{"compound": "monoclinic titanium tin sulfide (Ti₅Sn₂S₁₂)", "space_group": "#10", "method": "HSE06 hybrid DFT", "calculated band-gap energy [eV]": 0.83}
{"compound": "hexagonal tungsten cobalt boride (WCoB)", "space_group": "#189", "method": "r2SCAN+rVV10", "crystallographic density D_x [g/cm3]": 13.85, "E_compound − E_competing phases [meV atom⁻¹]": 95, "atomisation energy per atom [eV per atom]": 6.85, "total DOS at the Fermi energy [per eV per atom]": 0.51, "experiment": "WCoB (Pnma): density 13.69 g/cm³"}
{"compound": "Heusler ScPt₂In", "method": "GGA-PBE", "G-modulus [GPa]": 26.1}
{"compound": "monoclinic Li₄MnOCl₄", "space_group": "#8", "method": "r2SCAN meta-GGA", "largest site-resolved magnetic moment [μB]": 4.01, "magnetisation μ_0M [T]": 0.00, "ferromagnetic stabilization energy relative to the lowest competing magnetic order [meV per magnetic atom]": -147}
{"compound": "BaAuF", "space_group": "P4/nmm", "method": "r2SCAN+rVV10", "total magnetic moment per atom [μB per atom]": 0.00}
{"compound": "tetragonal CaAl₂S₄ (calcium thioaluminate)", "space_group": "#82", "method": "a fit to the RPA's screening (on r2SCAN's bands)", "inverse screening length μ [Å⁻¹]": 1.23}
{"compound": "Nd3Pd3Bi4", "space_group": "R3", "method": "r2SCAN meta-GGA", "crystallographic density D_x [g/cm3]": 9.62, "E_compound − E_competing phases [meV atom⁻¹]": 48, "total DOS at the Fermi energy [per eV per atom]": 0.04}
{"compound": "orthorhombic lithium silver oxide (LiAg₃O₂)", "space_group": "#72", "method": "r2SCAN+rVV10", "K_0 [GPa]": 86}
{"compound": "hexagonal GST-225", "method": "rev-vdW-DF2", "calculated band-gap energy [eV]": 0.00, "experiment": "optical gap 0.5 eV (hexagonal)"}
{"compound": "Hf2TaB4N", "space_group": "P63/mmc", "method": "r2SCAN meta-GGA", "K_0 [GPa]": 285}
{"compound": "monoclinic lithium zinc beryllium oxide (Li₄ZnBeO₄)", "space_group": "#5", "method": "r2SCAN meta-GGA", "calculated band-gap energy [eV]": 4.10}
{"compound": "tetragonal potassium barium rhenium oxide (KBaRe₂O₆)", "space_group": "#123", "method": "r2SCAN meta-GGA", "E_form [eV per atom]": -2.09}